First-principles data

Crystal & Symmetry & Case & Functional & Remark & Result \\
\hline
HfO2(-111) (monoclinic, hydroxylated, terminal OH 2.3/nm², bridging OH 2.3/nm²) & - & band of the O-H stretch of weakly hydrogen-bonded OH bonded to Hf (one mode per cell) at the reacting site after the step O-H* + RuCp2 → O-Ru(C5H5)* + CpH, 1.3 nm² cell & DFT (PBEsol) & such values missed their lab check in r2SCAN+rVV10; the product may have lower forms & harmonic vibrational frequency 3598 cm^-1 \\
β-Si3N4(0001) surface terminated with 6.0 NH2 and 6.0 NH per nm² & - & band of the symmetric N-H stretch of hydrogen-bonded NH2 bonded to Ru and Si (one mode per cell) at the reacting site after the step Ru(chd)(CO)3 → Ru(chd)(CO)2* + CO (chd = 1,3-cyclohexadiene), 1.5 nm² cell & DFT (PBEsol) & such values missed their lab check in r2SCAN+rVV10; the product may have lower forms & harmonic vibrational frequency 3227 cm^-1 \\
alpha-cristobalite SiO2 (101) surface carrying 4.9 × 10¹⁴ single silanols/cm² & - & band of the antisymmetric deformation of CH3 bonded to Si (6 modes per cell) at the reacting site before the step O-SiMe3* + HfCl4 → O-HfCl3* + SiMe3Cl (earlier: SiMe3(NMe2) binds at O-H and loses NMe2 as HNMe2), 1.6 nm² cell & r2SCAN+rVV10 & such values missed their lab check in r2SCAN+rVV10 & intensity-weighted mean harmonic frequency 1455 cm^-1; harmonic frequency with H replaced by D 1049 cm^-1 \\
wurtzite ZnO & P63mc & Ag on Zn's site next to interstitial Li, charge 0, Cs symmetry, local vibrational mode: the 3rd highest of 6, in a phonon gap & HSE06 at r2SCAN's lattice & its lab check passed, but had no case like this & harmonic frequency 369 cm^-1 \\
Si(100)-(2×1), with one NH2 and one H on each dimer, and every NH2 on the same side of the row & - & band of the wag of NH2 bonded to Si (4 modes per cell) at the reacting site before the step N-H* + HfCl4 → N-HfCl3* + HCl, 1.2 nm² cell & r2SCAN+rVV10 & - & intensity-weighted mean harmonic frequency 532 cm^-1; harmonic frequency with H replaced by D 428 cm^-1 \\
Ge-I & - & aluminum substitutional next to a nitrogen substitutional (AlGe–NGe), at the measured lattice, charge 0, C3v symmetry, local vibrational mode: the highest of 4, shared by the defect's N and Al & DFT (PBEsol) & - & harmonic mode frequency ω (64-site supercell, Brillouin zone sampled at one point) 504 cm^-1 \\
cubic Y2O3 & Ia-3 & Hf on Y's site next to interstitial H, charge -1, C1 symmetry, local vibrational mode: the 2nd highest of 3 & HSE06 at r2SCAN's lattice & - & harmonic frequency 1111 cm^-1 \\
cubic zinc telluride ZnTe & F-43m & interstitial hydrogen atom (H_i), charge -1, C2v symmetry, local vibrational mode: the 3rd highest of 4, a bend or wag of H across its bonds to Zn and Zn & r2SCAN meta-GGA & - & harmonic frequency 679 cm^-1; harmonic mode frequency ω (64-site supercell, Brillouin zone sampled at one point) 690 cm^-1; wavenumber ν̃ in the harmonic approximation for ²H on the defect's H site 482 cm^-1 \\